TiSSe (space group P63mc), two-dimensional structure, 5 layers by PBE+D3(BJ) (remark: doubtful: the k-mesh, or the interpolation on it, may be too coarse) → N(E) within ~0.2 eV of EF 0.263 states/eV per atom